Computed values

Cu$_{2}$GeHgS$_{4}$ (space group Fmm2)
functional: HSE
a: 7.806 angstrom
b lattice parameter: 7.816 angstrom
unit-cell edge length c: 10.60 angstrom
crystallographic density D$_{x}$: 5.430 g/cm^3
mean NN distance: 2.302 angstrom
average distance d$_{avg}$ from Cu to the 4 nearest atoms: 2.330 angstrom
observed: Cu2GeHgS4 (low-temperature tetragonal, I-42m): density 5.5339 g/cm³ (calculated from X-ray cell)

Nb$_{7}$Ta (space group I4/mmm)
functional: GGA-PBEsol
bulk modulus B$_{0}$: 186 GPa

NbCr (space group Pm-3m)
functional: rVV10
bulk modulus B$_{0}$: 204 GPa

CuS (space group F$\bar{4}$3m)
functional: DFT-LDA
near-Fermi-level density of states (DOS, window half-width ≈ 0.4 eV): 0.757 states/eV per atom

Pb$_{2}$Se$_{3}$Tl$_{2}$ (110) (space group C2/m), 12.4 Å thick
functional: r²SCAN+SOC
remark: doubtful: it includes the strain energy of another functional's geometry
E$_{surf}$: 0.25 J/m²

Ir$_{2}$Nb$_{3}$Ti$_{3}$ (space group Pmm2), neutral titanium monovacancy (VTi) (site 2 of 2), supercell size: 32 atoms, reference: pure elements
functional: optB88-vdW
remark: doubtful: it includes the strain energy of another functional's geometry
E$_{f}$: 2.83 eV

AgMg$_{2}$Y (110) (space group F$\bar{4}$3m), 12.4 Å thick
functional: HSEsol+SOC
near-Fermi-level density of states (DOS, window half-width ≈ 0.2 eV): 0.596 states/eV per atom

Ag$_{5}$Se (10$\bar{1}$0) (space group P$\bar{6}$2m), 13.1 Å thick
functional: HISS
workfunction: 5.09 eV

Al$_{2}$In$_{2}$Mo$_{2}$Sc (space group Imm2)
functional: SCAN
remark: doubtful: it includes the strain energy of another functional's geometry
ScMo$_{2}$Al$_{4}$–ScMo$_{2}$In$_{4}$ mixing energy (I4/mmm endmembers as reference): 17.15 meV atom⁻¹

B$_{2}$CS$_{3}$Zr$_{6}$ (space group C2/m)
functional: r²SCAN
formation energy: -1.42 eV atom⁻¹

Ge$_{3}$Sn$_{2}$ (space group C2/m), substitutional indium on the germanium site (InGe) (site 2 of 3), 1 out of 18
functional: HISS
near-Fermi-level density of states (DOS, window half-width ≈ 0.4 eV): 0.126 states/eV per atom

InPd$_{2}$SiSr (space group P4/nmm)
functional: r²SCAN
near-Fermi-level density of states (DOS, window half-width ≈ 0.4 eV): 0.504 states/eV per atom

AlO$_{3}$Ti (space group Pnma)
functional: GGA-PBEsol
net magnetization: 0.20 μB per atom

O$_{4}$Pb$_{3}$ (space group Pbam), substitutional tantalum on the lead site (TaPb) (site 1 of 2), 1 out of 12
functional: DFT-LDA
remark: doubtful
total spin magnetic moment of the cell: 0.333 μB
highest spin magnetic moment among all atomic sites: 0.056 μB

Al$_{6}$La$_{2}$Pd, (10$\bar{1}$0) thin film, slab thickness of about 10 Å, surface indexed in the ordered cell
functional: r²SCAN
near-Fermi-level density of states (DOS, window half-width ≈ 0.2 eV): 0.443 states/eV per atom

τ-AlMn (space group P4/mmm)
functional: HSE
near-Fermi-level density of states (DOS, window half-width ≈ 0.4 eV): 0.381 states/eV per atom
spin polarization near the Fermi level: -47.47 %
highest spin magnetic moment among all atomic sites: 3.930 μB
observed: AlMn (τ, P4/mmm): ordered moment 1.94 μB (for Mn)